Calculated properties

In4SSe2Te (#6)
functional: HSE06+D3(BJ)
remark: without LO-TO splitting
ω_max(Γ): 295 cm^-1

K2P2Si (#72)
functional: HLE17
calculated smallest valence-to-conduction band gap at the same k-point: 2.372 eV

TaNb2Mo5 (I4/mmm)
functional: DFT-r2SCAN
average volume per atom: 16 A^3/atom

GeHfNi (#186)
functional: DFT-HSE06
electronic DOS in a window of about ±0.2 eV centered on the Fermi energy: 0.180 states/eV per atom

AlCu (#59)
functional: SCAN
calculated Eg: 0.0 eV
lab value: AlCu (body-centered orthorhombic): band gap = 0 eV (metallic, no gap)

SSe5Zr3 (#156), at 2 GPa
functional: evGW@r2SCAN
calculated Eg: 0.9 eV

BC2Zn2 (#139)
functional: DFT-PBEsol
average volume per atom: 10 A^3/atom

2H-Se2W, +4.5% shear strain between [11-20] and [0001]
functional: DFT (LDA)
energy difference ΔE with respect to the unstrained lattice: 2.477 meV per atom
tangential stress: 0.863 GPa